r2SCAN ΔSCF on r2SCAN+rVV10 geometries predicts that an N atom (in C4H13N2Si; bonded to 2 C and Si) of the adsorbed product of the step O-H* + SiH(NMe2)3 → O-SiH(NMe2)2* + HNMe2 on TiO2(001) (anatase, hydroxylated, terminal OH at 4.7 nm⁻²) (adsorbed at a surface density of 0.78 × 10¹⁴ per cm²) (remark: not checked against measurements; the real surface's full reconstruction is left out; the product may have lower forms) has a N 1s core-level shift (CLS) referenced to N with 2 C and one Si as bonded neighbors in the free tris(dimethylamino)silane (3DMAS) molecule of 0.15 eV, a N 1s core-level shift in the initial-state approximation, referenced to N bonded to 2 C and Si in gaseous HSi(NMe2)3 of 1.07 eV and a ΔE_FS, final-state part of the N 1s CLS referenced to N bound to 2 C and Si in gaseous HSi(NMe2)3 of -0.92 eV.
r2SCAN ΔSCF predicts that a Ge atom occupying an Al lattice site neighboring a Hf atom occupying an Al lattice site in AlN (charge -2, atom: N with 3 Al at 1.78 to 1.95 Å and 1 Hf at 2.01 Å, 2.0 Å from the defect) (remark: such values missed their lab check) has a N 1s binding energy shift with respect to the pristine bulk of -2.57 eV, an initial-state term of ΔE_B(N 1s) (defective minus perfect crystal) of -2.32 eV and a final-state contribution to the N 1s core-level shift relative to the perfect crystal of -0.25 eV.